DFT results

ThO₂ (110) (Fm3̄m) with a LaFeO₃ (100) (Pnma) overlayer was studied in r2SCAN+rVV10, where its work of separation equals 1.58 J/m², its shortest distance across equals 2.34 Å and its interface dipole equals 1.58 eV.
Sb(0001) on La2O3(0001) (A-type sesquioxide structure) was studied in r2SCAN+rVV10, where its spacing equals 2.95 Å.
TiS₃ (001) (P2₁/m) with a Mo₃B₂ (201) (P4/mbm) overlayer was studied in r2SCAN+rVV10 (remark: this method failed a lab check: work of separation), where its work of separation equals 2.16 J/m².
Within dielectric-dependent PBE0, Mg₀.₉Hf₀.₁O₁.₁/1L WSe₂ (remark: a learned potential made the glass; this method failed its lab check) is found to have a theoretical insulator gap of 5.853 eV.